Crystal	Symmetry	System	Functional	Remark	Maximum displacement of a host atom from its unrelaxed position [angstrom]
AlGaIn2N4	P2_1	neutral native aluminum interstitial, 32-atom supercell	DFT (PBEsol)	-	1.430
SrMg2CS	P3m1	neutral S interstitial, 30-atom cell	DFT (PBEsol)	-	0.609
α-germanium nitride	-	neutral native nitrogen interstitial, 28-atom supercell	DFT (PBEsol)	-	0.579
wurtzite magnesium oxide	P6_3mc	neutral native magnesium interstitial, 36-atom supercell	DFT (PBEsol)	doubtful: the result may have an error that comes from the set-up or the analysis	1.867
GaSiGe2	P1	neutral native germanium interstitial, 32-atom supercell	DFT (LDA)	-	1.775
nickel phosphorus trisulfide	C2/m	neutral sulfur monovacancy (site 1 of 2), 30-atom supercell	rVV10	-	0.314
Sn2SeTe	R-3m	neutral native tin interstitial, 28-atom supercell	DFT (PBEsol)	-	0.919
HfSi5N8	I-4	neutral lithium interstitial, 28-atom supercell	DFT (r2SCAN)	-	0.323
gallium antimonide	-	neutral lithium interstitial, 32-atom supercell	DFT (PBEsol)	-	0.088
FeSr2H6	Fm-3m	neutral native iron interstitial, 36-atom supercell	DFT (r2SCAN)	-	0.143
IrO2	P42/mnm	neutral O interstitial, 24-atom cell	DFT (PBE)	-	0.698
SnTiSe4	P-3m1	neutral hydrogen interstitial, 24-atom supercell	PBE+D3(BJ)	-	0.162